r2SCAN+U gives CsNaNpF6 in P-31c, trigonal an opposite-spin valence band edge below the VBM of 2.66 eV and a width of the fully spin-polarized energy window above the CBM of 0.25 eV. r2SCAN+rVV10 predicts that Cs3NpPu3Te8 in R-3m, rhombohedral has an opposite-spin valence band edge below the VBM of 0.50 eV and a width of the fully spin-polarized energy window above the CBM of 1.26 eV. r2SCAN+rVV10 gives C11H8N3NiS4 in P-1 an opposite-spin valence band edge below the VBM of 0.73 eV and a width of the fully spin-polarized energy window above the CBM of 0.95 eV. r2SCAN+rVV10 predicts that C12H28N6NiS2 in P-1, triclinic has an opposite-spin valence band edge below the VBM of 0.44 eV and a width of the fully spin-polarized energy window above the CBM of 1.84 eV. r2SCAN+U predicts that CuMn2(PO4)3 in P-1 has an opposite-spin valence band edge below the VBM of 0.57 eV and a width of the fully spin-polarized energy window above the CBM of 0.35 eV. r2SCAN+U predicts that NaCd2MoF8 in Cmmm, orthorhombic has an opposite-spin valence band edge below the VBM of 2.15 eV and a width of the fully spin-polarized energy window above the CBM of 0.14 eV. r2SCAN+rVV10 predicts that C9H14GdN3O10 in P-1 has an opposite-spin valence band edge below the VBM of 0.02 eV and a width of the fully spin-polarized energy window above the CBM of 0.37 eV. r2SCAN+U predicts that Co2MnFe3(PO4)6 in R3, rhombohedral has an opposite-spin valence band edge below the VBM of 0.09 eV and a width of the fully spin-polarized energy window above the CBM of 1.21 eV. r2SCAN+rVV10 gives Rb3TaCl7 in P4/mbm an opposite-spin valence band edge below the VBM of 2.55 eV and a width of the fully spin-polarized energy window above the CBM of 0.40 eV. r2SCAN+rVV10 predicts that Cs2CoCrS4 in Fddd, orthorhombic has an opposite-spin valence band edge below the VBM of 0.78 eV and a width of the fully spin-polarized energy window above the CBM of 1.16 eV. r2SCAN predicts that K6TlF12 in R-3, rhombohedral has an opposite-spin valence band edge below the VBM of 0.01 eV and a width of the fully spin-polarized energy window above the CBM of 3.31 eV. r2SCAN+U predicts that PbMnPuO5 in P-1, triclinic has an opposite-spin valence band edge below the VBM of 1.17 eV and a width of the fully spin-polarized energy window above the CBM of 1.13 eV.